First-principles data

At the r²SCAN on r²SCAN+rVV10 geometries level, a Si atom (in SiH; bonded to H, and to 3 Rh of the surface) of reacted SiH3 (split into SiH (on Rh) and 2 × H (on Rh)) on adsorbate-free Rh(111) (adsorbate coverage of 1.01 per nm²) (remark: other products may be lower) shows a ground-state q_Bader(Si) of 1.65 e, a Si Bader charge (core-hole state, incl. hole charge) of 0.45 e and an extra electrons in the adsorbate's Bader volumes with the core hole relative to the ground state (overestimate of charge transfer) of 1.86.

At the HSE06 ΔSCF on r²SCAN+rVV10 geometries level, a C atom (bonded to 3 H and Al; C-Al 1.97 Å) of intact adsorbed AlMe3 on a-InGaZnO₄ functionalized with OH at 6.9 groups/nm² (adsorbate coverage of 0.86 per nm²) (remark: its lab check passed, but had no case like this; one small patch, and a learned potential made the glass; the surface is metastable, as it has a lower form; at best metastable, as a reacted form is lower) shows an EB(C 1s) (adsorbate-free surface E_vac = 0, calibrated to one experimental line) of 287.74 eV.

At the r2SCAN level, substitutional Na on the Ti site in TiN (space group Fm3̄m) (remark: not checked against measurements) shows a heat of solution of sodium (references: bulk Na and bulk Ti) of 2.89 eV.

According to LAK on r²SCAN geometries, an O atom (bonded to 3 Ga; 2.65 Å from the defect) (the lower in coupling of 2 such) at interstitial H (charge -1; as H on metal; nearest metals Ga at 1.6 Å, Ga at 2.8 Å, Ga at 2.9 Å, Ga at 3.0 Å and Ga at 3.2 Å) in non-crystalline Ga₂O₃ (remark: such values missed their lab check; a learned potential made the glass; usually not the lowest form at this charge; the sign means little, as η is near 1) has a ¹⁷O QCC (C_Q) of 4.71 MHz.

According to scalar-relativistic MP2, a free pair of neutral manganese and rhodium atoms (lowest unrestricted SCF solution located) (remark: unlike r2SCAN's) has a twice the total spin projection (2S_z) at 1 Å of 4, a twice the total spin projection (2S_z) at 1.4 Å of 0.00 and a twice the total spin projection (2S_z) at 2 Å of 6.

According to r²SCAN+rVV10, a cluster of 4 Sn atoms on α-cristobalite SiO₂(101) with 4.9 surface F per nm² (no chemical reaction with the support) (remark: this method missed its lab check; the flat form isn't level) has an energy of the heaped or upright form less the flat-lying form of 0.00 eV.

At the r²SCAN + T-matrix level, As on B's site in BN (space group F-43m) (charge +1, 1 unpaired electron) (remark: not checked against measurements; the defect's scattering is probably a little low; a weak resonance can come from the cell's size; leaves out scattering by the defect's spin or reorientation) shows a frequency of resonant phonon scattering of 7.7 THz.

According to transition-state theory with Eckart tunneling on ωB97M-V//ωB97X-D3(BJ), the gas-phase oxidative addition RhCp(CO) + CH4 → RhH(CH3)Cp(CO) (remark: this method missed its lab check on rates; overstated, as the saddle lies below the reactants; may be far slower at low pressure) has a log10 per-collision reaction probability (HPL, 100 °C) of -1.0, a log10 per-collision reaction probability (HPL, 200 °C) of -1.6, a log10 per-collision reaction probability (HPL, 300 °C) of -2.0 and a log10 per-collision reaction probability (HPL, 400 °C) of -2.2.

According to rev-vdW-DF2, HfCp adsorbed on Hf/N-terminated HfN(100) (remark: this method missed its lab check; the program warned about an electronic state) has a formation energy w.r.t. Hf(s) + CH₄(g) + H₂(g) of 5.23 eV.

According to r2SCAN, one extra H2O molecule (intact or dissociated into two OH groups) in amorphous In-Ga-Zn-O (In:Ga:Zn = 1:3:2) (charge 0, as two hydroxyls, with O bonded to Zn at 2.09 Å, In at 2.27 Å, In at 2.31 Å, and O bonded to Ga at 2.00 Å, Ga at 2.05 Å) (remark: a learned potential made the glass) has a highest harmonic vibrational frequency of the defect atoms (host fixed) of 3710 cm⁻¹ and a mean QTAIM charge of those O atoms of -1.26 e.

At the B2GP-PLYP-D3(BJ)//ωB97X-D3(BJ) level, the gas-phase ion-pair formation e⁻ + IrCp(PF3) → IrCp⁺ + PF3⁻ + e⁻ (remark: not checked against measurements; a ground state's spin is unsure) shows a reaction threshold energy from thermochemistry at 0 K of 9.71 eV.

According to TASK, a V_O–N complex near the a-Al₂O₃/bixbyite In₂O₃(001) interface (a-Al₂O₃ side of interface 1, d = 1.2 Å) (remark: one site in one model; shallow levels aren't counted) has a thermodynamically stable charge state q at EF = Ev of bixbyite In₂O₃ of 3 e and a stable charge state with the Fermi level at the conduction band minimum of bixbyite In₂O₃ of -1 e.

At the rev-vdW-DF2 level, CF₃C(O)₂CHC(O)CF₂O(a) → CF₃C(O)₂CHC(O)CFO(a) + F(a) on the Cu(111) facet (remark: this method missed its lab check; the saddle is mainly another motion than the bond's breaking) shows an Ea from the adsorbed reactant of 0.23 eV.

According to r2SCAN, the [010] symmetric tilt grain boundary with (305) boundary plane in C11b WSi₂ (remark: a lower structure may exist) has a largest interstitial void radius, measured to the nearest nucleus of 2.14 Å.

At the ωB97M(2)//PBE0-D3(BJ) level, the gas-phase reaction TeCl2 + NH3 → TeCl(NH2) + HCl (remark: not checked against measurements; the saddle lies below the separated products; the barrier from the reactants' complex may be much higher) shows a one-step activation enthalpy at 298 K relative to the separated reactants of 17.4 kJ mol⁻¹.

According to PBE0-D3(BJ) on r²SCAN+rVV10 geometries, one Ar atom in amorphous SiBCN with 8% H (modelled as Si28B24N54C8H10) (remark: not checked against measurements; the glass is a bond-switching model) has a median permeation barrier over 5 cells (highest point on the lowest-barrier path through the glass, relative to the free gas) of 1.45 eV.